Task: estimate the GGA-PBE result for monoclinic ordered Sn1.5Ge0.5SiN4 (Pm, no. 6) ((001) plane strained biaxially by +2%).
Answer: conduction-band effective mass 0.21 m_e

Task: estimate the GLLB-SC result for trigonal Cd3Zn3TeS2Se3 (P31m, no. 157).
Answer: conduction-band effective mass 0.12 m_e

Task: estimate the GGA-PBE result for RbBiTe2 (P63/mmc).
Answer: conduction-band effective mass 0.15 m_e

Task: estimate the PBE+D3 result for GaAlB2N4 (Cm).
Answer: conduction-band effective mass 0.70 m_e